{"formula": "Cr2Ni12P7", "sg": "P-6", "xc": "GGA-PBE", "volume [Å³ per atom]": 11.5}
{"formula": "Nb2Se5", "sg": "Pmmn", "xc": "LDA", "volume [Å³ per atom]": 28.2}